Calculated properties

Q: What does r²SCAN+rVV10 on r²SCAN geometries give for one impact of a neutral 25 eV Ar atom on Cu(100) without adsorbates (θ$_i$ = 0° from the normal, aim point 0.1 Å off the topmost Cu, impact parameter b = 0.10 Å (top Cu) and 1.69 Å (Cu, 1.8 Å deep), T$_{slab}$ = 0 K, at peak projectile force F$_{max}$) (remark: not checked against measurements; one trajectory, not a mean)?
A: The PE vs. resting slab + distant projectile is 15.84 eV.

Task: estimate the r²SCAN+rVV10 result for the band of the Si-O stretch of OH bonded to Hf and Si (mixed with the bend of OH bonded to Si; motion of the slab's own bonds; 2 modes per cell) at the reacting site after the step O-HfCl3* + H2 → O-HfHCl2* + HCl (earlier: HfCl4 binds at O-H and loses Cl as HCl) on α-cristobalite SiO2(101) with 4.9 single silanols per nm² (1.6 nm² cell) (remark: not checked against measurements; the product may have lower forms; less sure, as it couples to atoms that were held).
Answer: integrated IR absorption intensity per cell, polarised along the surface normal 13 km/mol

Q: What does r²SCAN+rVV10//rev-vdW-DF2 give for Al(CH3CH(CH2)CH3)(Me-amd) adsorbed on Al/Cu-terminated η2-CuAl(001) (axes b < c < a) (Me-amd: N,N'-dimethylacetamidinate) (remark: the same calculation in rev-vdW-DF2 missed its lab check)?
A: The E$_f$ (vs. Al(s), CH$_4$(g), NH$_3$(g), H$_2$(g)) is 4.53 eV.

Task: estimate the DD-PBE0 on HSE06 geometries result for La on Hf's site next to a vacancy of O in HfSiO4 (I41/amd) (charge -2, spin 1/2, about Cs symmetry, nucleus: O with 1 Si at 1.72 Å and 2 Hf at 2.07 to 2.19 Å, 4.34 Å from the atom with the most spin, mean of 2 alike).
Answer: ¹⁷O hyperfine coupling (A$_{xx}$ + A$_{yy}$ + A$_{zz}$)/3 -23.5 MHz, ¹⁷O anisotropic hfi parameter (A∥ − a)/2 -2.47 MHz, eQV_zz/h at the ¹⁷O nucleus 2.51 MHz and net unpaired spin inside the atomic Voronoi polyhedron 0.019 electrons

Q: What does hybrid DFT (HSE06) give for an O vacancy near the interface of ZrO2/SiO2 on Si(001) (4.7 Å into the amorphous ZrO2 from interface 3, the second interface of SiO2 with ZrO2, at a site bonded to 3 Zr, Fermi level at the VBM of Si, against O2 molecules) (remark: one site in one model; not checked against measurements)?
A: The formation energy of the +1 charge state is 5.82 eV and the formation energy of the 0 charge state is 6.34 eV.

Task: estimate the harmonic transition-state theory on RPBE//rev-vdW-DF2 result for the reaction Ru(C2H5)Cp(CO)2* → Ru(C2H4)Cp(CO)2* + H* on Ru(10-15) (remark: an adsorbate's ring lies on the surface, and has nearly left its metal).
Answer: log10 k$_b$ (s⁻¹ per site, unit coverages) at 300 °C -8.4

Q: What does TASK on r²SCAN geometries give for CdTe (F-43m) with N replacing 6.25% of the Te atoms (9.0×10²⁰ cm⁻³) (neutral dopants in a periodic supercell, lattice constants fixed at the undoped r2SCAN+rVV10 values, without SOC) (remark: not checked against measurements)?
A: The VBM position above E$_F$ in the charged, jellium-compensated undoped cell with the same hole count is 0.198 eV.

Q: What does ωB97M-V/SMD//B3LYP-D4 give for Ge–Si bond cleavage in Ge(OH)$_3$-SiH$_3$ (a cluster model of SiGe) by NH$_2$O⁻ in aqueous solution (3 additional explicit water molecules, 1 M etchant, associative mechanism) (remark: this method missed its lab check; B3LYP-D4 and ωB97M-V disagree, so the saddle may be misplaced; ωB97M-V's barriers for Ge and SiGe are far above those from measured etch rates)?
A: The gas-phase electronic term ΔE‡_gas of the Gibbs energy of activation at 25 °C is 69.4 kJ/mol, the solvation part of ΔG$_{act}$ (continuum model, T = 25 °C) is 23.7 kJ/mol, the ZPE contribution to ΔG‡ at 25 °C is -1.2 kJ/mol, the thermal enthalpy component of the free energy barrier at 25 °C is -2.9 kJ/mol and the −TΔS contribution to ΔG‡ at 25 °C is 10.5 kJ/mol.